Q: What does the study of adsorption in HSE06 (starting from r2SCAN's structures) give for the (100) facet of Ni<sub>2</sub>Sb (C2/m)?
A: The energy of hydrogen adsorption with the Heyd–Scuseria–Ernzerhof (HSE06) functional is 0.04 eV, the HSE06 adsorption energy of CO is -1.12 eV and the HSE06 adsorption energy of H relative to that of CO is 1.16 eV.

Task: estimate the r2SCAN+U result for the (100) facet of BaSr<sub>2</sub>TiO<sub>5</sub> (P4/ncc).
Answer: surface energy 0.9 J m-2